Simulation summary

Formula	Space group	Functional	Energy of formation [eV/atom]
monoclinic Pd2Ge2TeSe	P2_1	GGA-PBEsol	-0.37
tetragonal Nb4VC4	I4/m	MACE-MPA-0 (machine-learned potential)	-0.59